Si grain-boundary diffusion in fcc Al along the Σ5 (310)[001] symmetric tilt boundary by RPBE (remark: the same calculation in r2SCAN missed its lab check) => substitutional Si energy relative to the most stable Si site there 0.00 eV, energy difference between the substitutional Si–vacancy pair on Al sites and the most stable state of Si there 0.43 eV, ΔE$_{int}$ for Si (interstitial or interstitialcy, relative to the most stable Si state there) 0.12 eV
cubic yttrium(III) oxide [Ia$\bar{3}$], Y-site Ca next to Y-site Ge (CaY–GeY), q = 0, 6-fold coordinated Y site, host Y–O bond lengths 2.25–2.33 Å by r2SCAN meta-GGA => O Bader charge (one atom, 3.6 Å from the defect center) -1.43 e, O Bader charge (one atom, 3.7 Å from the defect center) -1.39 e, O Bader charge (one atom, 4.0 Å from the defect center) -1.47 e, Y Bader charge (one atom, 4.0 Å from the defect center) 2.20 e, O Bader charge (one atom, 4.3 Å from the defect center) -1.46 e, Y Bader charge (one atom, 4.7 Å from the defect center) 2.20 e